Calculated properties

Calculations on a neutral Vac(Sn) center (site 1 of 3) in orthorhombic AuCu4Sn3 (space group No. 25) (32-atom supercell, elemental reference states) with GGA-PBEsol yield a ΔEf of 1.96 eV. Calculations on monoclinic Ag4Cu3Ni2 (space group No. 12) with EAM (force field) yield a cell volume per atom of 14.5 Å^3/atom. With GGA-PBEsol, we obtain for an atomically thin sheet of AlB2N3 an electron affinity of 1.63 eV. With DFT-LDA, we obtain for a Cu(Mg) center (10-fold site) in orthorhombic Mg5YPt (space group No. 63) (substituted fraction x = 1/30) (remark: doubtful: it includes the strain energy of another functional's geometry) a substitutional energy of 0.48 eV.